First-principles data

ordered TiZnGa$_{0.5}$Al$_{0.5}$ [P$\bar{6}$m2] was studied in r2SCAN, where its lightness in the CIE L*a*b* color space equals 71, its CIELAB a* equals 4, its CIELAB b* equals 2 and its C* value in CIELAB color space equals 5.
Within r2SCAN, TlLaO [P4/nmm] is found to have a resistivity–mean free path product along the worst axis of 78.5 ×10⁻¹⁶ Ω m².
NaNpTiO6 [P-31c] was studied in r2SCAN, where its calculated minimum vertical band gap in the presence of SOC equals 1.21 eV.
Within r2SCAN, Y$_7$Ir$_2$Se$_2$ [Imm2] is found to have an Y 4d PDOS at E$_F$ (states/eV/Y atom) of 0.66, an Ir 5d PDOS at E$_F$ (states/eV/Ir atom) of 0.20 and a Se 4p PDOS at E$_F$ (states/eV/Se atom) of 0.030.